clean NiSi(010) (Pnma setting, b the shortest axis), surface Ni atom (bonded to 4 Si, and to O of the adsorbate; 0.1 Å above the adsorbate-free surface's top heavy atom) beside intact adsorbed RuO4, coverage 0.89 per nm² by RPBE ΔSCF on r2SCAN+rVV10 geometries (remark: its lab check passed, but had no case like this; the thin slab distorts; the surface is metastable, as it has a lower form; partly dissociated, with a bond stretched by over 18%; at best metastable, as a reacted form is lower) -> core-level Ni 2p3/2 binding-energy shift (relative to the substrate's own line) -0.40 eV